DFT results

Crystal & Space group & System & Theory & Mean density of states in a window of roughly ±0.2 eV centred on E$_F$ [states/eV per atom] \\
\hline
Ba$_4$InO & I4$_1$/a & (001) face, film thickness 9.0 Å & r2SCAN+rVV10 & 1.059 \\
SnBiSe$_3$ & P2$_1$/m & (010) face, film thickness 6.0 Å & WC & 0.329 \\